- cubic Cl6 H8 N2 Ru1 (space group Fm$\bar{3}$m): r2SCAN+rVV10 mean atoms-in-molecules (AIM) charge on N -1.13 e, mean atoms-in-molecules (AIM) charge on H 0.49 e, mean atoms-in-molecules (AIM) charge on Ru 1.43 e, mean atoms-in-molecules (AIM) charge on Cl -0.52 e
- NpHgRbTe<sub>3</sub> (space group No. 63): r2SCAN+rVV10 magnitude of e²qQ/h at the Hg site 130 MHz, highest pure quadrupole resonance frequency of mercury 67.8 MHz
- V<sub>2</sub>SrO<sub>6</sub> (space group No. 12), Cl substitutional on O (Cl<sub>O</sub>), site 4i at 0.32 0 0.85, in the growth that favours it most: r2SCAN with HSE06 band edges (remark: further charges may be stable; The perfect crystal gains by a distortion that a defect or a carrier set off in another calculation, so it is probably unstable at 0 K, and these numbers are for the undistorted form) defect formation energy at mid-gap 0.23 eV
- AuPdSr<sub>2</sub>N (space group No. 123), 197Au Mössbauer spectroscopy: r2SCAN gold quadrupole splitting Δ -0.85 mm/s, zz component of the Au electric-field-gradient tensor in its principal axis system -8.05 ×10²¹ V/m², Au quadrupolar asymmetry parameter η<sub>Q</sub> 0.00
- Pd<sub>2</sub>BaS<sub>4</sub> (space group No. 11), hole carriers: HSE06 with spin–orbit coupling thermopower at 300 K for a doping level of 1e+18 cm⁻³ 663 μV/K, thermopower at 300 K for a doping level of 1e+19 cm⁻³ 464 μV/K, thermopower at 300 K for a doping level of 1e+20 cm⁻³ 267 μV/K, thermopower at 300 K for a doping level of 1e+21 cm⁻³ 88 μV/K
- tetragonal Ca<sub>4</sub>Bi<sub>2</sub>O(001)/trigonal GeO<sub>2</sub>(10-11): r2SCAN+rVV10 separation work 1.18 J/m²
- BaAuScS3 (space group P21/m): r2SCAN zz component of the Au electric-field-gradient tensor in its principal axis system 21.1 ×10²¹ V/m², Au quadrupolar asymmetry parameter η<sub>Q</sub> 0.21
- Np<sub>3</sub>LiNa<sub>4</sub>N<sub>8</sub> (space group No. 166): r2SCAN E<sub>hull</sub> 78 meV/atom
- Ir<sub>3</sub>Sr<sub>5</sub>O<sub>12</sub> (space group No. 189), 193Ir Mössbauer spectroscopy: r2SCAN iridium quadrupole splitting Δ 1.16 mm/s, zz component of the Ir electric-field-gradient tensor in its principal axis system 7.19 ×10²¹ V/m², Ir quadrupolar asymmetry parameter η<sub>Q</sub> 0.53
- Tl<sub>6</sub>TeO<sub>12</sub> (space group No. 148): HSE06 with spin–orbit coupling (remark: The holes are so heavy that they may hop rather than move in bands, which the calculation assumes) thermoelectric power of the undoped crystal parallel to the a axis at 600 K -604 μV/K, thermoelectric power of the undoped crystal parallel to the a axis at 900 K -391 μV/K, undoped c-axis Seebeck coefficient at 600 K -598 μV/K, undoped c-axis Seebeck coefficient at 900 K -387 μV/K
- hexagonal BiNa<sub>3</sub> (space group No. 194): HSE06 with spin–orbit coupling thermoelectric power of the undoped crystal parallel to the a axis at 300 K -25 μV/K, undoped c-axis Seebeck coefficient at 300 K -64 μV/K
- B1 YSb: vdW-DF3-opt2 bulk modulus B 64 GPa [experimental value: bulk modulus = 66 GPa (NaCl type)]